Computed values

Al3Pt2Ni2Si5 [#42] by HSE (remark: doubtful: it includes the strain energy of another functional's geometry) → NiPtAl4–NiPtSi4 mixing energy (P4/mmm endmembers as reference) -120.3 meV atom⁻¹